{"compound": "W (110), bare", "system": "reaction Ru(EtCp)2 → Ru(EtCp)* + EtCp* (Ru(EtCp)2 = bis(ethylcyclopentadienyl)ruthenium) at a full inhibitor layer of butanethiol (bound by BuSH → C4H9S* + ½ H2; 6.1 per nm²), in-plane cell area 1.48 nm²", "method": "r2SCAN+rVV10", "remark": "not checked against measurements; from a constrained structure, not a true saddle; the inhibitors move aside, over an unknown barrier", "apparent activation energy relative to the separated reactants [eV]": 9.99, "transition-state energy relative to the adsorbed state [eV]": 10.45, "change in transition-state energy due to the inhibitor (inhibited − uninhibited, most favorable site on each) [eV]": 13.41}
{"compound": "amorphous Al2O3 at an OH density of 7.2 per nm² with adsorbed Ru(chd)(CO)2*, formed by loss of CO from Ru(chd)(CO)3", "system": "reaction Ru(chd)(CO)2* + H2 → Ru(chd)(CO)(H2)* + CO, in-plane cell area 1.11 nm², pressure of the gas 10 Pa", "method": "transition-state theory on ωB97M-V//r2SCAN+rVV10", "remark": "not checked against measurements; one patch of a glass that a learned potential made; the ligand could probably leave far faster unaided; the slab has a lower form", "log10(r_net / s⁻¹) per site at 150 °C, competing reactions neglected": -13.4, "log10(r_net / s⁻¹) per site at 250 °C, competing reactions neglected": -9.8, "log10(r_net / s⁻¹) per site at 350 °C, competing reactions neglected": -7.4, "log10(r_net / s⁻¹) per site at 450 °C, competing reactions neglected": -5.6}
{"compound": "methylated amorphous SiO2 (a model of SiOCH), with 2.8 Si-CH3 and 1.4 OH per nm², carrying the product of O-H* + Mo(cht)(CO)3 → O-Mo(CO)3(cht·H)*", "system": "reaction Mo(CO)3(cht·H)* + H2 → Mo(CO)2(cht·H)(H2)* + CO, in-plane cell area 1.45 nm², pressure of the gas 10 Pa", "method": "transition-state theory on rev-vdW-DF2//r2SCAN+rVV10", "remark": "not checked against measurements; an unconfirmed saddle; one patch of a glass that a learned potential made; the ligand could probably leave far faster unaided; the precursor's own reaction is doubtful; the slab may have a lower form; with estimated vibrations", "log k (base 10, k in s⁻¹) for the surface reaction from the adsorbed state at 250 °C": 0.3}
{"compound": "a-WO3 surface (4.1 OH nm⁻²) representing the native oxide of tungsten", "system": "H2 adsorbed on a full inhibitor layer of butylphosphonic acid (bound by BuPO3H2 + OH* → PC4H10O3* + H2O; 1.4 per nm²), in-plane cell area 1.46 nm²", "method": "optB88-vdW//r2SCAN+rVV10", "remark": "r2SCAN+rVV10 missed its lab check on layers' densities and losses; one patch of a glass that a learned potential made", "molecular adsorption energy (negative if bound) [eV]": -0.13}
{"compound": "Ru (0001), bare", "system": "reaction C8H20NSi* → CH2* + C7H18NSi* at a full inhibitor layer of (tert-butyl)(dimethylamino)dimethylsilane (bound by SiMe2(tBu)(NMe2) → SiC8H20N* + ½ H2; 1.9 per nm²), in-plane cell area 1.57 nm²", "method": "transition-state theory on rev-vdW-DF2//r2SCAN+rVV10", "remark": "r2SCAN+rVV10 missed its lab check on layers' densities and losses; other bonds change too; the products may lie far above their lowest places; with estimated vibrations", "common logarithm of the rate coefficient for the reverse process (per second) at 250 °C": 10.9}
{"compound": "bare Cu(111)", "system": "reaction [C4H9S]* + Ta(NtBu)(NMe2)3 → NMe2* + [C4H9S]Ta(NtBu)(NMe2)2 (Ta(NtBu)(NMe2)3 = (tert-butylimido)tris(dimethylamido)tantalum) at a full inhibitor layer of butanethiol (bound by BuSH → C4H9S* + ½ H2; 6.1 per nm²), 1.48 nm² cell, gas at 10 Pa", "method": "transition-state theory on r2SCAN+rVV10", "remark": "not checked against measurements; a surface atom is drawn up, over an unknown barrier; an inhibitor lifts off the surface, over an unknown barrier; from a constrained structure, not a true saddle; with estimated vibrations", "activation energy for reaction out of the adsorbed state from the Arrhenius equation at 250 °C [eV]": 3.51, "lg(A/s⁻¹) for the forward reaction of the adsorbed reactant, T = 250 °C": 10.5, "log k (base 10, k in s⁻¹) for the surface reaction from the adsorbed state at 250 °C": -23.4, "lg of the reactive collision probability at the surface at 250 °C": -38.9}
{"compound": "amorphous HfO2 with 6.7 OH/nm²", "system": "reaction [C2H3O2]* + HfCpCl3 → Cl* + [C2H3O2]Hf(C5H5)Cl2* (HfCpCl3 = trichloro(cyclopentadienyl)hafnium) at a full inhibitor layer of acetic acid (bound by AcOH + OH* → C2H3O2* + H2O; 6.7 per nm²), less one molecule per cell,, in-plane cell area 1.19 nm²", "method": "optB88-vdW//r2SCAN+rVV10", "remark": "not checked against measurements; one patch of a glass that a learned potential made; other bonds change too", "energy of the adsorbed products relative to the separated reactants [eV]": -0.33}
{"compound": "Ir (111), bare", "system": "reaction HfCl4 → HfCl3* + Cl* at a full inhibitor layer of aniline (bound by aniline → aniline*; 1.3 per nm²), less one molecule per cell,, in-plane cell area 1.59 nm², pressure of the gas 10 Pa", "method": "transition-state theory on rev-vdW-DF2//r2SCAN+rVV10", "remark": "not checked against measurements; the product can fall back, so it assumes a further step that takes 1 s; with estimated vibrations", "log10(r_net / s⁻¹) per site at 150 °C, competing reactions neglected": -3.1, "log10(r_net / s⁻¹) per site at 250 °C, competing reactions neglected": -2.4, "log10(r_net / s⁻¹) per site at 350 °C, competing reactions neglected": -1.9}
{"compound": "bare Mo(110)", "system": "reaction C8H20NSi* + H2 → SiMe2(nBu)(NMe2) + H* at a full inhibitor layer of butyl(dimethylamino)dimethylsilane (bound by SiMe2(nBu)(NMe2) → SiC8H20N* + ½ H2; 2.0 per nm²), 1.54 nm² cell", "method": "r2SCAN+rVV10", "zero-point energy correction to the transition-state energy relative to the separated reactants [eV]": 0.03}
{"compound": "Si(100)-(2×1), with one OH and one H on each dimer, and every OH on the same side of the row", "system": "reaction Ru(tmm)(CO)3 → Ru(tmm)(CO)2* + CO (Ru(tmm)(CO)3 = tricarbonyl(trimethylenemethane)ruthenium), 1.18 nm² cell, gas at 10 Pa", "method": "transition-state theory on HSE06-D3(BJ)//r2SCAN+rVV10", "remark": "r2SCAN+rVV10 missed its lab check on sticking probabilities", "log10(r_net / s⁻¹) per site at 150 °C, competing reactions neglected": -14.7, "log10(r_net / s⁻¹) per site at 250 °C, competing reactions neglected": -12.0, "log10(r_net / s⁻¹) per site at 350 °C, competing reactions neglected": -10.1, "log10(r_net / s⁻¹) per site at 450 °C, competing reactions neglected": -8.7}
{"compound": "clean (100)-oriented TiN surface", "system": "tricarbonyl(trimethylenemethane)ruthenium adsorbed on a full inhibitor layer of benzoic acid (bound by PhCOOH → C7H5O2* + ½ H2; 5.6 per nm²), less one molecule per cell,, in-plane cell area 1.78 nm²", "method": "r2SCAN+rVV10", "d(O_mol···H_inh), shortest [angstrom]": 2.58, "vertical distance of the precursor's Ru above the undisturbed layer's highest heavy atom [angstrom]": 3.5, "Bader charge of the adsorbate [e]": -0.01}
{"compound": "Co (0001), bare", "system": "reaction CoCp(CO)2 → C7H4CoO2* + H* (by C-H scission; CoCp(CO)2 = dicarbonyl(cyclopentadienyl)cobalt), in-plane cell area 0.84 nm²", "method": "r2SCAN+rVV10", "Bader charge on the reacting Co atom in the transition state [e]": 0.12, "Bader charge on the reacting C atom in the transition state [e]": -0.27, "Bader charge on the reacting H atom in the transition state [e]": -0.09}
{"compound": "native cobalt oxide, modelled as wurtzite CoO(0001) with 5.7 bridging OH/nm²", "system": "reaction O-[C6H11]* + HfCl4 → O-HfCl3* + [C6H11]Cl at a full inhibitor layer of 3-hexyne (bound by hexyne + H* → C6H11*; 2.8 per nm²), in-plane cell area 1.40 nm²", "method": "HSE06-D3(BJ)//r2SCAN+rVV10", "remark": "not checked against measurements; from a constrained structure, not a true saddle", "apparent activation energy relative to the separated reactants [eV]": 2.62, "transition-state energy relative to the adsorbed state [eV]": 3.06}
{"compound": "amorphous RuO2 film on Ru(0001) bearing 3.8 OH/nm² (model of the native oxide on Ru)", "system": "reaction O-H* + CoCp2 → O-Co(C5H5)* + CpH (CoCp2 = bis(cyclopentadienyl)cobalt), in-plane cell area 1.57 nm²", "method": "rev-vdW-DF2//r2SCAN+rVV10", "remark": "r2SCAN+rVV10 missed its lab check on barriers; its electronic state is in doubt; one patch of a glass that a learned potential made", "apparent activation energy relative to the separated reactants [eV]": -0.04}
{"compound": "amorphous Si3N4 with 4.3 F and 4.3 NH per nm²", "system": "reaction N-H* + RuCp2 → N-Ru(C5H5)* + CpH (RuCp2 = bis(cyclopentadienyl)ruthenium), 1.16 nm² cell", "method": "optB88-vdW//r2SCAN+rVV10", "remark": "r2SCAN+rVV10 missed its lab check on barriers; a higher saddle may lie on the way; its edge-sharing tetrahedra may be unusually reactive; one patch of a glass that a learned potential made; the slab has a lower form", "transition-state energy relative to the adsorbed state [eV]": 2.37, "apparent activation energy relative to the separated reactants [eV]": 1.59}